Computed values

- Sn2Ge3S2Te3 (Cm), -2.4% uniaxial strain along [010]: PET-MAD-S 1.6 (machine-learned potential) volume 27.2 Å^3/atom
- Ag7MnAs4 (P-42m), at 1 GPa: SevenNet-l3i5 (machine-learned potential) volume 20.8 Å^3/atom
- HfCoNiSi2 (I-4m2), +3% uniaxial strain along [001]: DFT-PBEsol N(E) within ~0.2 eV of EF 0.744 states/eV per atom, largest atomic spin magnetic moment 0.003 Bohr magnetons
- Zn7S5Se2 (I-4m2), +1.12% shear strain between [001] and [100]: DFT-PBEsol theoretical bandgap 1.70 eV
- HfTiZr2O8 (Immm), on the lattice of HfTiGe2O8: DFT-PBE CBM effective mass 0.96 mₑ
- TaZr2NbSi4 (Pmmm): LAK N(E) within ~0.2 eV of EF 0.427 states/eV per atom
- Ga2S3 (gallium(III) sulfide) (R-3c): PBE0@PBE theoretical bandgap 2.20 eV [lab value: Ga2S3 (Cc): band gap = 2.8 eV]
- In2Ga2SSe3 (P3m1), -1.5% biaxial strain in the (0001) plane, other dimensions held: PBE+D3(BJ) average nearest-neighbor distance ⟨dNN⟩ 2.523 angstrom, d_min(Se–first shell) 2.480 angstrom, longest Se–neighbour distance in the first coordination sphere 2.606 angstrom